Calculated properties

## the reaction HBr* → Br* + H* on Mo(110) precovered with 6.2 Br per nm², 1.12 nm² cell
rev-vdW-DF2 results
remark: this method missed its lab check on clean surfaces' barriers; any barrier to entering the layer is left out; the saddle is mainly another motion than the bond's breaking
transition-state energy referenced to the vapor-phase reactant: -0.39 eV

## RuO3* → RuO2* + O* on Ru(0001) already carrying 3.9 × 10¹⁴ C adatoms/cm², A = 1.02 nm²
optB88-vdW//rev-vdW-DF2 results
remark: the same calculation in rev-vdW-DF2 missed its lab check on clean surfaces' barriers; the search may have missed a lower arrangement of the layer; any barrier to entering the layer is left out
transition-state energy referenced to the vapor-phase reactant: -3.75 eV

## splitting of RhCl(CO)₂* into RhCl(CO)* and CO* on the (111) face of rhodium with preadsorbed silicon at 9.9 × 10¹⁴ cm⁻², 1.01 nm² cell
rev-vdW-DF2 results
remark: this method missed its lab check on clean surfaces' barriers
transition-state energy referenced to the vapor-phase reactant: -2.69 eV
ΔETS relative to the clean surface (gas-phase reference for both): 0.59 eV